Computed values

Q: What does hybrid DFT (HSE06) give for the (001) surface of Au2Cu13 in P-1 (11.0 Å film)?
A: The density of states within about 0.2 eV of the Fermi energy is 0.260 states/eV per atom.

Task: estimate the hybrid DFT (HSE06) result for Cu3AgCd2I8 in C2.
Answer: formation enthalpy -0.6 eV per atom

Task: estimate the PBEsol+DMFT result for V$_3$RuTe$_6$ in R$\bar{3}$, No. 148 (remark: not the ground state).
Answer: largest long-lived d-shell local moment in the paramagnetic state 1.931 μ_B, largest instantaneous d-electron local moment 2.549 μ_B and quasi-particle mass in units of the bare band mass 3.725

Task: estimate the rVV10 result for a sheet of TaMoSe4 in Pmma (1 layer).
Answer: cleavage energy E$_{cl}$ 0.5 J m⁻²

Task: estimate the hybrid DFT (HSE06) result for the (110) surface plane of TiVMoCo in F$\bar{4}$3m, No. 216 (t$_{film}$ = 10.5 Å).
Answer: calculated band gap 0.0 eV

Task: estimate the DFT (r2SCAN) result for the (010) surface plane of MoAs$_2$ in C2/m, No. 12 (t$_{film}$ = 6.6 Å).
Answer: calculated band gap 0.0 eV
When bulk MoAs2 (C2/m) is measured, the band gap is 0 eV (a metal, no gap).

Q: What does DFT (r2SCAN) give for In$_\text{Sn}$ in Cd$_3$SnSe$_4$ in I$\bar{4}$2m, No. 121 (substituted fraction x = 1/4)?
A: The unit-cell edge length a is 6.276 Å, the c is 12.51 Å, the average distance from the dopant site to its 4 nearest neighbors is 2.745 Å and the lattice volume change on a per-atom basis is -0.770 %.

Q: What does DFT-PBEsol give for Ga2BiSbO8 in Cmmm?
A: The formation enthalpy is -1.5 eV per atom.

Task: estimate the hybrid DFT (HSE06) result for PdFe$_4$Ni$_2$ in P$\bar{1}$, No. 2.
Answer: calculated band gap 0.0 eV

Task: estimate the hybrid DFT (HSE06) result for Al$_\text{Cu}$ in Pt$_7$Cu in Fm$\bar{3}$m, No. 225 (substituted fraction x = 1/4) (remark: doubtful).
Answer: energy of substitution -2.7 eV

Task: estimate the r2SCAN-L result for Ca$_4$InSb in P4/mmm, No. 123.
Answer: density of states within about 0.4 eV of the Fermi energy 0.379 states/eV per atom

Q: What does GW (G0W0@PBEsol) give for CsLiI2 in P4/nmm?
A: The calculated E$_g$ (direct) is 5.510 eV.

Q: What does DFT-PBEsol give for the (100) surface plane of CuHfP$_2$ in P4/nmm, No. 129 (t$_{film}$ = 10.6 Å)?
A: The surface energy γ is 1.5 J m⁻².

Task: estimate the DFT-PBEsol result for the (11$\bar{2}$0) surface plane of Ta$_4$ZnGaC$_2$ in P$\bar{6}$m2, No. 187 (t$_{film}$ = 4.6 Å).
Answer: calculated band gap 0.0 eV

Task: estimate the DFT (r2SCAN) result for neutral Zn$_\text{Al}$ (13-fold site) in RhZn$_2$Al$_6$ in P31m, No. 157 (27 atoms/cell).
Answer: density of states within about 0.4 eV of the Fermi energy 0.334 states/eV per atom

Q: What does HSE06+D3(BJ) give for W$_2$V$_2$S$_2$Te$_5$Se in Cm, No. 8 (remark: doubtful: it includes the strain energy of another functional's geometry)?
A: The formation enthalpy is -0.4 eV per atom.